formula, method, valence offset (film less substrate) [eV], conduction offset (film less substrate) [eV]
I4/m CsAgO(110) on P63mc GaN(11-20), r²SCAN+rVV10 with HSE06 band edges, 0.642, 0.176
"Immm CsS(101) on Fd-3m Si(100), fit 2", r²SCAN+rVV10 with HSE06 band edges, -1.18, 0.406